DFT results

Ba$_{3}$O$_{6}$Sc$_{2}$(001) slab (space group I4/mmm, tetragonal)
functional: r²SCAN
ionization energy: 4.02 eV

Cl$_{8}$In$_{2}$Mg$_{3}$ (space group P6$_{3}$mc, hexagonal)
functional: HSE
E$_{f}$: -1.65 eV per atom

CsH$_{3}$O$_{4}$Ti(10$\bar{1}$4) slab (space group R$\bar{3}$m, rhombohedral)
functional: r²SCAN
surface energy γ: 0.24 J/m2

Be$_{2}$Li$_{6}$O$_{5}$ (space group P$\bar{1}$, triclinic)
functional: r²SCAN
cell volume per atom: 8.5 A^3/atom